Computed values

[DFT-r2SCAN] NaCaBO3 in C2/c: a = 5.089 Å, b = 9.530 Å, c-axis lattice parameter = 6.197 Å, conventional unit cell angle β = 103.2 °
[DFT-r2SCAN] aluminum oxide (Al2O3) in R3m: a = 3.002 Å, c-axis lattice parameter = 17.34 Å